Within r²SCAN, CaCu3S4Y (space group P-43m) is found to have an average electron effective mass of 0.28 m_e.
AuCuNi2 (space group P4mm) was studied in BEEF-vdW, where its magnetization M equals 0.21 μ_B/atom.
Within SCAN+rVV10, As5Sc6Se (space group C2/m) is found to have a N(E) within ~0.4 eV of EF of 0.204 states/eV per atom.
Within AM05, CoFeNiRu (space group Fmmm) is found to have a N(E) within ~0.4 eV of EF of 1.302 states/eV per atom, a spin polarisation near the Fermi level of -0.69 % and a largest on-site spin moment of 2.303 μB.
Ag2AsS4Zn (space group I-4) was studied in HSE (remark: doubtful: it includes the strain energy of another functional's geometry), where its enthalpy of formation equals -0.22 eV atom⁻¹.
Within DFT-LDA, a Bi(S) center in Ga2S2Te (space group I4_1md) (1-in-16 replacement) (remark: doubtful: the moment doesn't fit the electron count, so bands are partly filled on this k-mesh) is found to have a total spin magnetic moment of the cell of 0.823 μB and a largest on-site spin moment of 0.084 μB.
Within r²SCAN, CoPTa (space group Pnma) is found to have an enthalpy of formation of -0.80 eV atom⁻¹.
Within r²SCAN, O12Ru2Y5 (space group C2/m) is found to have a largest on-site spin moment of 1.520 μB.
A (010) slab of Br3CsPd (space group C2/m) (slab thickness = 16.1 Å) was studied in HSE, where its calculated VBM–CBM gap equals 2.79 eV.
Within r²SCAN, a Pd(Hf) center (15-fold site) in Hf5Si3 (space group P-31m) (1-in-30 replacement) is found to have a substitution energy of 1.23 eV.
A Sc(Pt) center in tetragonal PtS (1-in-16 replacement) was studied in optB88-vdW (remark: doubtful: it includes the strain energy of another functional's geometry), where its substitution energy equals -3.01 eV.
Within DFT-LDA, BiSb3Se4Te2 (space group Cm) is found to have a hole conductivity effective mass (directional harmonic mean) of 0.279 m_e.
A (100) slab of Ag8In3 (space group C2/m) (slab thickness = 4.5 Å) was studied in r2SCAN+D3(BJ)-ATM+SOC, where its N(E) within ~0.2 eV of EF equals 0.391 states/eV per atom.
SrAu4In (space group F-43m) was studied in GGA-PBEsol, where its bulk modulus equals 99 GPa.
Within WC, a Sc(Ir) center in CsCl-type AlIr (dopant: Sc, 12.5%) is found to have a N(E) within ~0.4 eV of EF of 0.467 states/eV per atom.
Within r²SCAN, a (111) slab of BPd6Zn2 (space group Fm-3m) (slab thickness = 9.1 Å) is found to have a mean nearest-neighbor separation of 2.189 angstrom, a geometric slab thickness excluding atomic radii of 6.903 angstrom and a minimum atomic pair distance r_min of 2.026 angstrom.
Within r²SCAN, a V(As)⁰ center (site 4 of 5) in As4GaIn3 (space group P-4m2) (32-atom simulation cell, with respect to the elemental phases) is found to have a defect formation energy of 2.49 eV.
A Cu(Ni) center (site 1 of 3) in CoFe3Ni3Pt (space group Fmmm) (dopant: Cu, 8.33%) was studied in r²SCAN, where its N(E) within ~0.4 eV of EF equals 0.664 states/eV per atom, its spin polarisation near the Fermi level equals -60.08 %, its total spin magnetic moment of the cell equals 50.99 μB and its largest on-site spin moment equals 3.051 μB.
Al2CIn (space group P6_3/mmc) was studied in r²SCAN (remark: without LO-TO splitting), where its highest Γ-point phonon frequency equals 573 cm^-1.
Within GGA-PBEsol, Ag2Cu3 (space group P4/nmm) (remark: without LO-TO splitting) is found to have a highest Γ-point phonon frequency of 246 cm^-1.
A (010) slab of CdMg2Se3 (space group Cc) (slab thickness = 12.7 Å) was studied in N12-SX, where its calculated VBM–CBM gap equals 3.20 eV.
A (101) slab of Ir2Ni (space group I4/mmm) (slab thickness = 10.4 Å) was studied in mBEEF, where its work function equals 5.06 eV.
A Cl(P) center (9-fold site) in Co6MgP4 (space group P-6m2) (1-in-12 replacement) was studied in GGA-PBEsol, where its substitution energy equals 4.80 eV.
The (110) surface of WRu2Ga (space group P4/mmm) (4.2 Å film) was studied in HSE, where its work function equals 4.92 eV.
GaMg2Y3 (space group C2/m) was studied in SevenNet-l3i5 (machine-learned potential), where its Voigt–Reuss–Hill shear modulus equals 17.81 GPa, its Young's modulus E in the Hill approximation equals 47.54 GPa, its elastic stiffness coefficient c11 equals 78.73 GPa, its elastic stiffness coefficient c12 equals 38.54 GPa, its elastic stiffness coefficient c13 equals 27.27 GPa and its elastic stiffness coefficient c33 equals 88.68 GPa.
Ag2In2OS3 (space group Pm) was studied in GW (G0W0 from HSE06), where its calculated VBM–CBM gap equals 1.80 eV.
Within PBEsol+U, Br2Cr (space group P4_2/mnm) is found to have a largest on-site spin moment of 3.745 μB.
Within DFT-LDA, a (101) slab of Al2Sc3Zn (space group P4/mmm) (slab thickness = 12.5 Å) is found to have a work function of 3.79 eV.
Within MACE-MPA-0 (machine-learned potential), As3P3Sr2 (space group Cm) is found to have an enthalpy of formation of -0.60 eV atom⁻¹.
A V(O)⁰ center (site 3 of 3) in Ba3O7Sc2 (space group I4/mmm) (24-atom simulation cell, with respect to the elemental phases) was studied in MACE-MPA-0 (machine-learned potential), where its defect formation energy equals -0.21 eV.
Ag3AsO4 (space group R3c) was studied in GGA-PBEsol, where its a-axis lattice constant equals 8.720 angstrom and its c-axis length equals 10.36 angstrom.
Within r²SCAN, Nb substituting for V in D022 VPd3 (space group I4/mmm) (1 in 8) is found to have an a-axis lattice constant of 3.868 angstrom, a c-axis length of 7.806 angstrom, a ⟨d⟩ from the doped site to its 12 NNs of 2.753 angstrom and a ΔV_atom/V_atom of 1.120 %.